According to DD-r2SCAN, a defect pair of As-site Si and a Ga-site vacancy (SiAs–VGa) in cubic GaAs (overall spin moment 0 μB when the defect charge is -2, 1 μB when it is -3) (remark: the pair isn't bound at some charges) has an ε(-2/-3) − E_v of 1.09 eV and an E_c − ε(-2/-3) of 0.25 eV.

At the PBEsol on r2SCAN geometries level, interstitial Rh in IrSi [Pnma] (remark: not checked against measurements; it pushes an atom of Ir off its site) shows a dissolution energy of Rh, referenced to bulk Rh of 1.80 eV.